At the r2SCAN level, Ba3HfZr2Sb6 (C2/m) shows a mean distance from the Sb site to its 3 nearest neighbours of 2.978 Å.